Calculated properties

DFT-PBE gives a (11-20) slab of PdNiSeTe [P3m1] (film 4.0 angstroms in thickness) a surface energy of 0.28 J/m2.
PET-MAD-S 1.6 (machine-learned potential) predicts that the (100) surface of FeB-type TiSi [Pnma] (13.1 Å film) has a surface energy of 2.66 J/m2.
DFT (LDA) predicts that a (110) slab of AlN [Fm-3m] (film 11.5 angstroms in thickness) (remark: doubtful: it includes the strain energy of another functional's geometry) has a surface energy of 3.80 J/m2.
DFT-PBE predicts that the (11-20) surface of PtTe [R-3m] (4.0 Å film) has a surface energy of 0.75 J/m2.
DFT-PBEsol predicts that a (11-20) slab of CuPt-type InGaP2 (film 6.1 angstroms in thickness) (remark: doubtful: it includes the strain energy of another functional's geometry) has a surface energy of 0.78 J/m2.
SevenNet-0 (machine-learned potential) predicts that the (110) surface of RuNiAl2 [P4/mmm] (6.3 Å film) has a surface energy of 1.71 J/m2.
DFT-PBE predicts that the (100) surface of Li2Mg [Cmcm] (12.2 Å film) has a surface energy of 0.60 J/m2.
DFT-r2SCAN gives a (110) slab of LiIrGa2 [Fm-3m] (film 6.4 angstroms in thickness) a surface energy of 1.09 J/m2.
PET-MAD-S 1.6 (machine-learned potential) predicts that the (100) surface of In2BP2As [I-4m2] (5.7 Å film) has a surface energy of 0.65 J/m2.
DFT-PBE predicts that a (0001) slab of α-quartz GeO2 [P3221] (film 9.6 angstroms in thickness) has a surface energy of 0.50 J/m2.
optB88-vdW predicts that a (11-20) slab of MgZr [R-3m] (film 9.1 angstroms in thickness) (remark: doubtful: it includes the strain energy of another functional's geometry) has a surface energy of 1.36 J/m2.
DFT-r2SCAN predicts that the (010) surface of MoP2 [Cmc21] (16.8 Å film) (remark: doubtful: it includes the strain energy of another functional's geometry) has a surface energy of 1.36 J/m2.
DFT-PBE predicts that a (100) slab of WGeSi [I4mm] (film 4.9 angstroms in thickness) (remark: doubtful: it includes the strain energy of another functional's geometry) has a surface energy of 2.12 J/m2.
DFT-PBEsol predicts that a (100) slab of PtPdGeSi [Pmn21] (film 5.4 angstroms in thickness) has a surface energy of 1.51 J/m2.
DFT-PBE gives a (11-20) slab of YAlN2 [P3m1] (film 5.2 angstroms in thickness) (remark: doubtful: it includes the strain energy of another functional's geometry) a surface energy of 1.03 J/m2.
SevenNet-0 (machine-learned potential) predicts that a (001) slab of TaSb2 [C2/m] (film 7.1 angstroms in thickness) has a surface energy of 1.35 J/m2.
DFT (LDA) predicts that a (110) slab of CsI [Fm-3m] (film 13.5 angstroms in thickness) (remark: doubtful: it includes the strain energy of another functional's geometry) has a surface energy of 0.20 J/m2.
SevenNet-0+D3(BJ) (machine-learned potential) predicts that a (11-20) slab of anti-CdCl2-type Cs2O (film 6.2 angstroms in thickness) has a surface energy of 0.33 J/m2.
DFT-PBE gives a (001) slab of Pt3Au [C2/c] (film 4.6 angstroms in thickness) (remark: doubtful: it includes the strain energy of another functional's geometry) a surface energy of 1.18 J/m2.
PET-MAD-S 1.6 (machine-learned potential) predicts that a (11-20) slab of NbVN2 [P-6m2] (film 8.6 angstroms in thickness) has a surface energy of 3.20 J/m2.
DFT-PBEsol gives a (10-10) slab of delta′-NbN (film 5.1 angstroms in thickness) a surface energy of 2.50 J/m2.
DFT-PBEsol predicts that the (11-20) surface of CoAg [P-6m2] (6.7 Å film) has a surface energy of 1.29 J/m2.
DFT-PBE gives a (100) slab of WMoIn2As2 [C2/m] (film 9.3 angstroms in thickness) (remark: doubtful: it includes the strain energy of another functional's geometry) a surface energy of 0.03 J/m2.
DFT-PBEsol gives a (11-20) slab of Pb2SSe [R-3m] (film 4.2 angstroms in thickness) a surface energy of 0.26 J/m2.